Simulation summary

A C-for-O substitution (CO) in bixbyite diindium trioxide (defect charge of +2) was studied in r²SCAN (remark: such values missed their lab check, which had only other elements), where its In 3d binding energy shift relative to defect-free bulk in the initial-state approximation (single atom 1.9 Å from the defect centre) equals 1.15 eV, its In 3d binding energy shift relative to defect-free bulk in the initial-state approximation (single atom 2.2 Å from the defect centre) equals 0.95 eV, its In 3d binding energy shift relative to defect-free bulk in the initial-state approximation (single atom 2.6 Å from the defect centre) equals 1.03 eV, its In 3d binding energy shift relative to defect-free bulk in the initial-state approximation (single atom 3.2 Å from the defect centre) equals 0.65 eV, its In 3d binding energy shift relative to defect-free bulk in the initial-state approximation (single atom 3.5 Å from the defect centre) equals 0.93 eV and its In 3d binding energy shift relative to defect-free bulk in the initial-state approximation (single atom 3.6 Å from the defect centre) equals 1.28 eV. Within r²SCAN, antisite As on the In sublattice (AsIn) in CuAu-type In0.5Ga0.5As (+2 charge state, (001) monolayer superlattice of In and Ga planes approximating the largely random alloy) (remark: such values missed their lab check, which had only other elements; one k-point can split like atoms by about 0.3 eV) is found to have an initial-state In 3d BE shift vs. the perfect crystal (avg. of 4 atoms, 4.2 Å from defect center) of 0.48 eV and an initial-state Ga 2p BE shift vs. the perfect crystal (avg. of 7 atoms, 4.2 Å from defect center) of 0.51 eV.